Calculations on ScNbGaC (P63mc) with PBEsol, Reuss's bound at 300 K yield a Reuss-averaged bulk modulus at room temperature (PBEsol) of 135 GPa.
With G0W0@r2SCAN (with r2SCAN's spin-orbit coupling added), we obtain for AuSiSb (R3m) a calculated minimum direct band gap (G0W0+SOC) of 2.51 eV and a calculated direct QP gap minus fundamental QP gap (G_0W_0, SOC included) of 1.50 eV.
Calculations on NiZnSb (F-43m, no. 216) with r2SCAN yield an atomic volume of 17.0 Å^3/atom.
Calculations on Li<sub>5</sub>La<sub>3</sub> (P4/mmm, no. 123) with r2SCAN yield an atomic volume of 27.1 Å^3/atom.
Calculations on In<sub>5</sub>Se<sub>5</sub>Br<sub>3</sub> (P3m1, no. 156) with r2SCAN+rVV10 yield an electron density-of-states effective mass of 0.21 mₑ, an effective electron mass m<sub>n</sub>* in the direction of lowest mass of 0.17 mₑ, a heaviest principal electron mass of 0.40 mₑ, a vertical energy gap from the conduction band edge to the next band up of 0.65 eV, a valence-band DOS effective mass of 4.91 mₑ and a smallest principal effective mass of holes of 2.99 mₑ.
With r2SCAN, we obtain for Sc<sub>2</sub>BC<sub>2</sub> (I4/mmm, no. 139) a minimum over directions of the r2SCAN phonon-limited resistivity ρ at room temperature of 12.17 μΩ cm, a ratio of the largest to the smallest principal resistivity calculated with r2SCAN of 2.49, an electrical resistivity due to phonon scattering at 77 K, calculated with Ziman's formula and the r2SCAN functional of 0.91 μΩ cm, a phonon-limited temperature coefficient of resistivity α (r2SCAN, 300 K) of 0.49 % per K, a τ<sub>Drude</sub> (300 K, r2SCAN) of 16.2 fs and a r2SCAN plasma frequency of 3.86 eV.
Calculations on YBiN<sub>2</sub> (R-3m, no. 166) with r2SCAN+rVV10 yield an atomic volume of 15.6 Å^3/atom.
With r2SCAN, we obtain for Dy<sub>2</sub>AlSi<sub>2</sub> (Immm, no. 71) a density ρ of 6.72 g/cm^3, an energy relative to the most stable decomposition products of -15 meV per atom and a total density of states (TDOS) at E<sub>F</sub> of 0.43 per eV per atom.
With r2SCAN+rVV10, we obtain for Li4HgSb2 (R-3m) an atomic volume of 20.4 Å^3/atom.
Calculations on BiInTe<sub>3</sub> (R-3m, no. 166) with HSE06 yield a calculated E<sub>gap</sub> of 0.45 eV.
With r2SCAN+rVV10, we obtain for Cs<sub>2</sub>PdS<sub>2</sub> (Immm, no. 71) a formation energy per atom of -1.09 eV per atom.
Calculations on BaGaH<sub>4</sub>F (R3, no. 146) with r2SCAN yield a calculated E<sub>gap</sub> of 5.10 eV.
With r2SCAN+D4, we obtain for HfSe3 (P21/m) an electron density-of-states effective mass of 2.15 mₑ, a minimum interband spacing to the next-higher band over near-edge electron states of 0.15 eV, an effective electron mass m<sub>n</sub>* in the direction of lowest mass of 0.14 mₑ, a heaviest principal electron mass of 8.03 mₑ, a vertical energy gap from the conduction band edge to the next band up of 0.29 eV and a valence-band DOS effective mass of 2.13 mₑ.
With r2SCAN+rVV10, we obtain for PbZnTe<sub>2</sub> (R3m, no. 160) a formation energy per atom of -0.42 eV per atom.
Calculations on CaOs<sub>2</sub>P<sub>2</sub> (I4/mmm, no. 139) with r2SCAN yield a formation energy per atom of -0.74 eV per atom.
With r2SCAN+rVV10, we obtain for RaBaZnN<sub>2</sub> (P4/nmm, no. 129) an atomic volume of 23.1 Å^3/atom.
With r2SCAN, we obtain for NaPb<sub>3</sub>S<sub>4</sub> (Pm-3m, no. 221) a density ρ of 6.52 g/cm^3, an atomization energy per atom of 3.39 eV per atom and a total density of states (TDOS) at E<sub>F</sub> of 0.376 per eV per atom.
With vdW-DF3-opt2, we obtain for 2H-TaS<sub>2</sub> a calculated E<sub>gap</sub> of 0.00 eV.
Calculations on L12 LaSn3 (Pm-3m) with r2SCAN yield a density ρ of 7.42 g/cm^3 and a total density of states (TDOS) at E<sub>F</sub> of 0.66 per eV per atom.
Calculations on RbBiMo<sub>2</sub>O<sub>8</sub> (Pccm, no. 49) with r2SCAN yield a density ρ of 5.33 g/cm^3, an energy relative to the most stable decomposition products of 7 meV per atom and an atomization energy per atom of 5.13 eV per atom.
With r2SCAN, from the optical spectrum, we obtain for MgP (Fm-3m, no. 225) an ω<sub>p</sub>,intra of 6.18 eV.
With r2SCAN, we obtain for LaAgCdP<sub>2</sub> (P3m1, no. 156) an atomic volume of 22.5 Å^3/atom.
With r2SCAN, we obtain for Pd2Cu3Cd4In (R-3m) a formation energy per atom of -0.18 eV per atom.
With r2SCAN, we obtain for Hf<sub>2</sub>TiSb (I-42m, no. 121) a density ρ of 10.41 g/cm^3, an energy relative to the most stable decomposition products of 82 meV per atom, an atomization energy per atom of 5.36 eV per atom and a total density of states (TDOS) at E<sub>F</sub> of 0.79 per eV per atom.